DFT results

monoclinic HfO₂(-111) bearing 2.3 terminal and 2.3 bridging OH groups per nm², after uptake of 3.1 HF per nm², reaction HF(g) → HF(surface, split or whole), 1.31 nm² cell by HSE06//r2SCAN+rVV10 (remark: not checked against measurements) → average ΔE of reaction over the coverage range from zero to the present coverage -1.59 eV, incremental reaction energy, averaged from 1.5 per nm² up to this coverage -1.52 eV